*Mo(CH2CHCH2)2 + *H → *Mo(CH2CHCH2) + *CH3CHCH2 on Mo(110)
functional: optB88-vdW//rev-vdW-DF2
remark: this method puts whole depositions too far uphill
reaction energy at infinite separation of the adsorbed species: 0.87 eV

RuO2* → RuO* + O* on Ru(0001) precovered with 5.9 N/nm², A = 1.02 nm²
functional: RPBE//rev-vdW-DF2
remark: this method puts whole depositions too far uphill
reaction energy at infinite separation of the adsorbed species: -0.38 eV